Calculated properties

Formula	Symmetry	Case	Functional	Defect formation energy [eV]
Ba4CaInAl5	P-6m2	neutral In antisite on the Ca site (In_Ca), 44-atom cell, chemical potentials of the pure elements	DFT (r2SCAN)	0.49